Simulation summary

a-SiO<sub>2</sub> slab with a surface OH concentration of 4.1 per nm², reaction O-H* + SiH3(NiPr2) → O-SiH2(NiPr2)* + H2 (first ligand exchange), lateral cell size 1.45 nm² by HSE06-D3(BJ)//r2SCAN+rVV10 with a ωB97M-V cluster correction (remark: not checked against measurements; one patch of a glass that a learned potential made) → adsorption energy before reaction (negative if bound) -0.95 eV, reaction energy (from the separated reactants to the separated products) -1.74 eV, reaction energy (from the separated reactants to the adsorbed products, before desorption) -1.53 eV
Si(111), with one H on each top Si atom, etch step (*Si)3SiH + Cl2(g) → (*Si)3SiCl + HCl(g) (Cl2 replacing H), 1.15 nm² cell by HSE06-D3(BJ)//r2SCAN+rVV10 with a ωB97M-V cluster correction (remark: not checked against measurements) → adsorption energy before reaction (negative if bound) -0.15 eV, reaction energy (from the separated reactants to the separated products) -2.82 eV, reaction energy (from the separated reactants to the adsorbed products, before desorption) -2.94 eV, desorption energy of the gaseous product 0.12 eV
Ge(110) surface with all other surface sites capped by H, reaction Sb(CH3)3(g) → Sb(CH3)2* + CH3* (dissociative adsorption) at two bonded surface atoms (bare Ge and bare Ge), lateral cell area of 1.36 nm² by r2SCAN+rVV10 (remark: not checked against measurements) → adsorption energy before reaction (negative if bound) -1.21 eV, reaction energy (from the separated reactants to the product) -2.18 eV
Si<sub>0.5</sub>Ge<sub>0.5</sub>(001)-2×1 with H surface coverage, in-plane lattice constant fixed to that of Si (ε = −2.0%), reaction Si2H6(g) + H* → SiH3* + SiH4(g) (exchange with a surface group; the molecule's Si atom gives one of its own H atoms to the leaving group, and takes the surface's) at a surface Si atom, lateral cell area of 2.36 nm² by HSE06-D3(BJ)//r2SCAN+rVV10 (remark: not checked against measurements; one random arrangement of the alloy) → adsorption energy before reaction (negative if bound) -0.55 eV, reaction energy (from the separated reactants to the separated products) -0.40 eV, reaction energy (from the separated reactants to the adsorbed products, before desorption) -0.62 eV, desorption energy of the gaseous product 0.22 eV
(0001) surface of β-Si<sub>3</sub>N<sub>4</sub> with 6.0 NH<sub>2</sub> nm⁻² and 6.0 NH nm⁻², etch step (*N)2(*NH)Si(NH2) + COF2(g) → (*N)2(*NH)SiF + NH2(COF)(g) (COF2 replacing NH2), A = 1.50 nm² per surface cell by rev-vdW-DF2//r2SCAN+rVV10 (remark: not checked against measurements) → adsorption energy before reaction (negative if bound) -0.54 eV, reaction energy (from the separated reactants to the separated products) -1.61 eV, reaction energy (from the separated reactants to the adsorbed products, before desorption) -2.24 eV, desorption energy of the gaseous product 0.64 eV